Computed values

compound	symmetry	case	functional	remark	result
Au1 Ti1	P4/mmm	-	AM05	-	density of states within about 0.2 eV of the Fermi level 1.200 states/eV per atom; mean Fermi velocity 4.335 10⁵ m/s; Drude plasma energy (mean over directions) 6.690 eV; Drude plasma energy (in the basal plane) 7.080 eV; Drude plasma energy (along c) 5.831 eV; resistivity times mean free path, ρλ (mean over directions) 5.562 10⁻¹⁶ Ω m²
Mo1 Ti2	I4/mmm	-	DFT-LDA	-	density of states within about 0.2 eV of the Fermi level 1.611 states/eV per atom; mean Fermi velocity 2.707 10⁵ m/s
NbRuIrCo	Pmmm	-1.6% biaxial strain in the (001) plane	HSE06 hybrid DFT	-	density of states within about 0.2 eV of the Fermi level 0.462 states/eV per atom; mean Fermi velocity 6.030 10⁵ m/s; energy relative to the unstrained cell 11.82 meV/atom; mean in-plane stress, positive in tension -8.935 GPa
In5N3P2	R-3m	-	DFT-LDA	-	density of states within about 0.2 eV of the Fermi level 0.237 states/eV per atom
B2 In2 P1 Sb3	R3m	-	HSE06 hybrid DFT	-	density of states within about 0.2 eV of the Fermi level 0.103 states/eV per atom
Ga5N2P2As	R3m	on the lattice of Al5N2P2As	GGA-PBEsol	-	density of states within about 0.2 eV of the Fermi level 0.057 states/eV per atom
Sc3InB4	Pmmm	-	OFR2	-	density of states within about 0.2 eV of the Fermi level 0.368 states/eV per atom
CaIrSn	P4/nmm	-1.5% biaxial strain in the (001) plane	TASK	-	density of states within about 0.2 eV of the Fermi level 0.442 states/eV per atom
Ni2AuIn	P4/mmm	-	GGA-PBEsol	doubtful	density of states within about 0.2 eV of the Fermi level 0.340 states/eV per atom; mean Fermi velocity 3.424 10⁵ m/s
Ni4 Yb1 Zn1	F-43m	-	GGA-PBEsol	doubtful	density of states within about 0.2 eV of the Fermi level 2.423 states/eV per atom; spin polarisation near the Fermi level -41.10 %
Ge1 Ni2 Si5 Sr2	Amm2	2 GPa	BEEF-vdW	-	density of states within about 0.2 eV of the Fermi level 0.323 states/eV per atom
Cu1 Sc2 Sn1	P4/mmm	-	HSE06 hybrid DFT	-	density of states within about 0.2 eV of the Fermi level 0.454 states/eV per atom; mean Fermi velocity 4.460 10⁵ m/s
N1 Ta2	P-31m	-	HSE06 hybrid DFT	-	density of states within about 0.2 eV of the Fermi level 0.246 states/eV per atom
InAlGe2	P4/mmm	on the lattice of InAlSn2	rev-vdW-DF2	-	density of states within about 0.2 eV of the Fermi level 0.443 states/eV per atom; mean Fermi velocity 9.007 10⁵ m/s
Al1 Nb1 Pd2	P4/mmm	8 GPa	GGA-PBEsol	-	density of states within about 0.2 eV of the Fermi level 0.566 states/eV per atom; mean Fermi velocity 4.845 10⁵ m/s
Ca1 Fe2 Si2	I4/mmm	under uniaxial strain of -2% in the [100] direction	TPSS	-	density of states within about 0.2 eV of the Fermi level 0.704 states/eV per atom; spin polarisation near the Fermi level -40.37 %; largest spin moment on one atom 1.651 μB
Nb1 Ni6 Sn1	P4/mmm	-	r2SCAN meta-GGA	-	density of states within about 0.2 eV of the Fermi level 0.579 states/eV per atom
Al1 Cr1	Pm-3m	-	HSE06 hybrid DFT	not the ground state	density of states within about 0.2 eV of the Fermi level 0.257 states/eV per atom; spin polarisation near the Fermi level -21.78 %; largest spin moment on one atom 3.069 μB
Ba4AgZn	P4/mmm	-	optPBE-vdW	-	density of states within about 0.2 eV of the Fermi level 1.182 states/eV per atom
N2 Ru1	Pnnm	3 GPa	r2SCAN-L	-	density of states within about 0.2 eV of the Fermi level 0.385 states/eV per atom
Al1 Nb8	Fmmm	-	LDA (VWN)	-	density of states within about 0.2 eV of the Fermi level 1.009 states/eV per atom
In1 Lu1 Ni4	F-43m	-	LAK	-	density of states within about 0.2 eV of the Fermi level 0.735 states/eV per atom
H1 Sn1 Ti3	Pm-3m	-	r2SCAN meta-GGA	-	density of states within about 0.2 eV of the Fermi level 1.027 states/eV per atom; Drude plasma energy (mean over directions) 2.790 eV; resistivity times mean free path, ρλ (mean over directions) 12.84 10⁻¹⁶ Ω m²
C2 Ge2 Sn1 V3	Pmm2	-	HSE06 hybrid DFT	doubtful: the cell isn't fully relaxed	density of states within about 0.2 eV of the Fermi level 0.371 states/eV per atom; spin polarisation near the Fermi level 24.37 %; largest spin moment on one atom 1.667 μB